Computed values

PBEsol run on TiCoPd2 in P4mm (remark: the magnetic order is undecided) finished: max. atomic moment = 1.31 Bohr magnetons, volume magnetization μ0M = 0.17 T, unsigned degree of spin polarisation at EF = 78 %, energy gain of the FM state over the most stable alternative spin configuration = 0.0 meV per magnetic atom
r2SCAN run on GdCuO2 in R-3m finished: max. atomic moment = 6.86 Bohr magnetons, volume magnetization μ0M = 0.00 T, energy gain of the FM state over the most stable alternative spin configuration = -4 meV per magnetic atom